Calculations on the Se-As pair (Se_{Si}–As_{Si}) in silicon (charge 0, spin 1/2, about C3v symmetry, nucleus: Si with 4 Si at 2.36 Å, 3.68 Å from the atom with the most spin, mean of 6 alike) with HSE06 (remark: probably depends on the cell's size; the isotropic part lacks core polarization) yield a ²⁹Si A-tensor principal component of least magnitude of -13.5 MHz, a middle principal silicon-29 HFC value by magnitude of -14.5 MHz and a ²⁹Si principal hyperfine coupling constant of largest magnitude of -16.0 MHz.